| Crystal | Space group | Functional | Formation enthalpy [eV/atom] | expt. |
|---|---|---|---|---|
| LaIrIn4 | Pmma | r2SCAN meta-GGA | -0.5 | - |
| V4Rh4Ir5 | I4/m | r2SCAN meta-GGA | -0.4 | - |
| Ni3Pt7 | C2/m | r2SCAN meta-GGA | -0.1 | Pt0.7Ni0.3 (alloy, Fm-3m): formation enthalpy = -7.238 kJ/mol (298 K, solid solution, from solid Pt and Ni) |
| C13H7ClF3NO2S | P-1 | r2SCAN+rVV10 | -0.3 | - |
| Rb4GeSe4 | P42/nmc | r2SCAN+rVV10 | -1.2 | - |
| TlRuF5 | C2/c | r2SCAN meta-GGA | -2.0 | - |
| CoIr2 | C2/m | r2SCAN meta-GGA | 0.0 | - |
| Al2SnOBr6 | P21/c | r2SCAN+rVV10 | -1.5 | - |
| K2Cd2PoO6 | C2/m | r2SCAN meta-GGA | -1.3 | - |
| Ca2AuIn7 | P-4m2 | r2SCAN meta-GGA | -0.4 | - |
| CrCuAl2 | P4/mmm | r2SCAN meta-GGA | -0.2 | - |
| Sr3MoN4 | Pmn21 | r2SCAN meta-GGA | -1.1 | - |